Calculated properties

We ran DFT (r2SCAN) on ordered Zr0.5Ti2.5N2 [C2/m] and found that its average volume per atom is 11.9 A^3/atom.
When Bi2PdCa [P4/nmm] is calculated with r²SCAN+rVV10, the average volume per atom is 25.7 A^3/atom.
We ran DFT (r2SCAN) on In2SnSe [I-42d] and found that its average volume per atom is 33.1 A^3/atom.
We ran DFT (r2SCAN) on ε-iron monosilicide and found that its average volume per atom is 11.0 A^3/atom.